Simulation summary

| compound | symmetry | case | method | remark | result |
|---|---|---|---|---|---|
| a-InGaZnO (In:Ga:Zn = 3:2:1) | - | O atom (bonded to 3 In and 1 Zn; to 2 In and 1 Zn without the defect; 2.62 Å from the defect) at an O vacancy with one H 2.9 Å away (charge -1; as H on metal; the missing O was bonded to 1 In, 1 Ga and 2 Zn; the metals nearest to the vacant site are Ga at 1.7 Å, In at 1.9 Å, Zn at 2.2 Å, Zn at 2.3 Å and In at 3.6 Å) | LAK on r2SCAN geometries | such values missed their lab check; a learned potential made the glass; it may ionize in a larger cell; metals trap two of the electrons, and in HSE06 such forms are almost never as stable as charge +1; the sign means little, as η is near 1 | quadrupole coupling C_Q of ¹⁷O -1.72 MHz |
| cubic aluminium (Al) | Fm-3m | randomly distributed Mg_Al substitutional defects, 5.8 for every 100 atomic sites of the perfect crystal | r2SCAN on PBEsol geometries | - | rough share of the projected density of states at the Fermi level (on Al) 96 %; rough share of the projected density of states at the Fermi level (on Mg) 4 % |
| amorphous phase of Ga2O3 | - | reaction Ga-O + NH3 → Ga-NH2 + H-O of one molecule with one Ga-O bond, bond selected as typical, Ga–O distance 1.84 Å, first shell of 4 O for the attacked Ga and 3 Ga for the leaving O, Ga–O–Ga angles involving the bond 114°, 114° | r2SCAN+rVV10 | barely checked against measurements; a learned potential made the glass; other bonds change too; probably about 0.2 eV too low, to judge by coupled cluster on molecules; the search is unsure in glasses with a metal; the attacked bond doesn't fully break; includes a lasting rearrangement of the glass | transition-state energy (relative to the free gas and the empty glass) 2.47 eV |
| gaseous C5Me5 | - | name: pentamethylcyclopentadienyl radical | G0W0@ωB97X-D3(BJ)//ωB97X-D3(BJ) | not checked against measurements | binding energy of occupied level 7 (counted from the highest, with levels of like energy grouped) 13.3 eV; binding energy of occupied level 8 (counted from the highest, with levels of like energy grouped) 13.8 eV; binding energy of occupied level 9 (counted from the highest, with levels of like energy grouped) 14.1 eV; binding energy of occupied level 10 (counted from the highest, with levels of like energy grouped) 14.5 eV; binding energy of occupied level 11 (counted from the highest, with levels of like energy grouped) 14.6 eV; binding energy of occupied level 12 (counted from the highest, with levels of like energy grouped) 14.9 eV |